DFT results

## monoclinic BaSrAgB2S6 (Cm)
PBEsol results
average volume per atom: 22 Å3/atom